Simulation summary

## hexagonal KLiPRb (No. 186)
HISS results
remark: doubtful: it relaxed to a cell whose proportions differ from the given one's by over 8%; without LO-TO splitting
highest-frequency Γ mode without LO–TO splitting: 308 cm-1

## orthorhombic NiSbSc2 (No. 38)
DFT (LDA) results
formation energy per atom: -0.71 eV per atom

## monoclinic GePtV (No. 11), +1.5% equibiaxial strain in (100)
PET-OMat-S (machine-learned potential) results
wavenumber of the lowest-lying optical phonon at the Brillouin zone centre (negative if imaginary): 74.44 cm-1

## monoclinic AuCuRb2Se2 (No. 12), ε = +2% along [100], all other strain components zero
DFT-PBEsol results
remark: without LO-TO splitting
highest-frequency Γ mode without LO–TO splitting: 311 cm-1